Simulation summary

According to HSE, the (100) surface of gamma-TeO2 (P212121) (10.7 Å film) has an IP of 7.41 eV.
According to HSE, a two-dimensional structure of rhombohedral chromic chloride (1-layer) has an IP of 8.32 eV.